Calculated properties

Within r2SCAN, Y8IrZn2 (space group C2/m) is found to have a lattice constant a of 17.67 Å, a lattice constant b of 5.113 Å, a lattice constant c of 6.719 Å, a density of 5.857 g/cm³, a mean distance to the nearest neighbour of 2.879 Å and a β of the conventional cell of 105.0 °.

Zn replacing Tl (Zn_Tl) in cubic perovskite TlMgF3 (1 out of 8) was studied in r2SCAN, where its lattice constant a equals 4.071 Å, its mean distance from the doped site to its 12 nearest neighbours equals 2.823 Å and its change in volume per atom equals -0.698 %.